First-principles data

1. LuPPt<sub>5</sub> [P4/mmm, #123]: r²SCAN average volume per atom 16.0 Å³/atom
2. rubidium hexachloroantimonate(V) (RbSbCl<sub>6</sub>) [C2/c, #15]: PBE average volume per atom 36.1 Å³/atom
3. KLa2V3O9 [C2/m]: r²SCAN average volume per atom 11.5 Å³/atom
4. As<sub>3</sub>Mn<sub>2</sub>Ni [R-3c, #167]: r²SCAN average volume per atom 16.2 Å³/atom